Calculated properties

Q: What does DFT (r2SCAN) give for LaPtP (P63/mmc)?
A: The mean Bader basin volume V<sub>Bader</sub> of La is 20.3 Å³, the mean Bader basin volume V<sub>Bader</sub> of Pt is 23.3 Å³ and the mean Bader basin volume V<sub>Bader</sub> of P is 20.0 Å³.